Computed values

| Formula | Symmetry | System | Functional | Remark | Result |
|---|---|---|---|---|---|
| diamond cubic elemental silicon | No. 227 | antimony at a substitutional site (Sb_Si), net charge +1 e | r2SCAN + T-matrix | not checked against measurements | lowest resonance frequency of phonon scattering from scattering phase shifts, sharp and broad resonances alike 2.8 THz |
| pristine Al(111) | - | ordered monolayer of the thiol C8H18S (R-SH → RS* + ½ H2, R = octyl) | rev-vdW-DF2 | this kind of calculation missed its lab check | coverage Γ of lowest E per molecule (tested at 3.63, 4.15 and 4.84) 3.63 molecules/nm² |
| SiO2 on Si0.75Ge0.25(001) strained to Si | - | O atom (bonded to 2 Si at 1.59 to 1.70 Å with an angle of 161°; 2.4 Å from the defect's centre; 0.4 Å into the Si0.75Ge0.25 from the interface) at a Ge vacancy (charge 0; 2.1 Å into the Si0.75Ge0.25 from the interface) in a stack | HSE06 ΔSCF | atoms' shifts narrowly missed their lab check; one small model of the interface; the alloy is an ordered stand-in | ΔBE (O 1s, same atom, with defect minus without) -0.81 eV |
| Ru₂Al₃ | No. 139 | Br bound to the Ru vacancy | r2SCAN+rVV10 on rescaled r2SCAN geometries | not checked against measurements; the small cell strains the interstitial, raising its energy | base-10 logarithm of the number of vacancies per host atom needed to bind half of the bromine atoms at 100 °C -63.4; base-10 logarithm of the number of vacancies per host atom needed to bind half of the bromine atoms at 400 °C -35.4; base-10 logarithm of the number of vacancies per host atom needed to bind half of the bromine atoms at 800 °C -22.5 |
| RhAl | Pm3̄m | bismuth replacing aluminum, chemical potentials bounded by the elemental phases or spontaneous vacancy formation, competing compounds not considered | optB86b-vdW on r2SCAN geometries | not checked against measurements | solution energy of Bi under Rh-rich conditions, relative to bulk Bi 2.85 eV; solution energy of Bi under Al-rich conditions, relative to bulk Bi 4.58 eV |
| rutile titania | - | rhenium atom occupying a titanium lattice site (Re_Ti), net magnetization 0 μB (q = +3), 1 μB (q = +2) | r2SCAN meta-GGA | depends on the cell's size; the host also self-traps holes; from an extrapolated curve; such barriers missed their lab check, and real ones can be far lower | Marcus barrier for hole capture in charge state +2 0.08 eV |
| non-crystalline In–Ga–Zn oxide with [In]:[Ga]:[Zn] = 5:1:3 | - | In atom (neighbours O at 2.06, 2.11, 2.20, 2.28 and 2.60 Å; nearest metal In at 3.23 Å; 2.1 Å from the defect) at an O vacancy holding one H (charge 0; as H on metal; the missing O was bonded to 2 In and 2 Zn; nearest metals Zn at 2.0 Å, In at 2.1 Å, In at 2.1 Å, Zn at 3.2 Å and Zn at 3.5 Å) | HSE06 on r2SCAN geometries | a learned potential made the glass; it may ionize in a larger cell; this form is never the stable one in HSE06 | integrated s spin density within the atom's PAW sphere 0.043 electrons; p component of the local spin magnetization in the PAW sphere 0.026 electrons; l = 2 spin population in the atom's PAW augmentation sphere 0.007 electrons |
| amorphous In-Ga-Zn oxide (In:Ga:Zn = 1:2:1) | - | In atom (bonded to 6 O; 2.61 Å from the defect) at interstitial H (charge +1; as a hydroxyl; nearest metals Ga at 2.3 Å, In at 2.6 Å, Ga at 2.8 Å, Ga at 2.8 Å and Ga at 2.9 Å) | HSE06 on r2SCAN geometries | such values missed their lab check, which had only other elements; a learned potential made the glass | ¹¹⁵In NQCC (C_Q) 186 MHz |
| aqueous GeH₂(OH)-SiH₃ + NH₂O⁻ reaction (Ge–Si cleavage, SiGe cluster model) | - | plus 3 explicit H2O, etchant conc. 1 M, proceeding directly with no adduct on a path other than the lowest found | ωB97M-V/SMD//B3LYP-D4 | this method missed its lab check; rough, as a constrained structure stands in for a saddle; ωB97M-V's barriers for Ge and SiGe are far above those from measured etch rates | activation free energy at 25 °C (largest rise from the reactants or any earlier minimum) 87.4 kJ mol⁻¹ |
| A-lanthanum(III) oxide | - | germanium–nitrogen defect pair (Ge_La–N_O), charge-state-specific ground-state geometry | r2SCAN meta-GGA | not checked against measurements | relaxation volume in charge state 0 -1.3 Å3; rate of change of formation energy with (001) in-plane biaxial tensile strain at charge 0 168 meV/%; slope of defect formation energy vs. axial tensile strain, uniaxial stress in the [100] direction, q = 0 32 meV/% |
| alpha-aluminium oxide | - | calcium–hafnium defect pair (Ca_Al–Hf_Al), charge +1, spin 1/2, about C1 symmetry, nucleus: Al with 6 O at 1.84 to 1.97 Å, 1.87 Å from the atom with the most spin | DD-PBE0 on HSE06 geometries | the isotropic part lacks core polarization | ²⁷Al isotropic hyperfine coupling constant -11.8 MHz; ²⁷Al anisotropic hyperfine constant b (A∥ = a + 2b) 0.75 MHz |
| reaction Ru(dmpd)2* → Ru(CH3C(CH)CHC(CH2)CH3)(dmpd)* + H* on Ru(0001) precovered with 7.5 O per nm² | - | 1.59 nm² cell, dmpd: 2,4-dimethylpentadienyl | rev-vdW-DF2 | this method missed its lab check on clean surfaces' barriers; any barrier to entering the layer is left out | transition-state level on the energy profile, with the gas-phase reactant as zero -0.78 eV |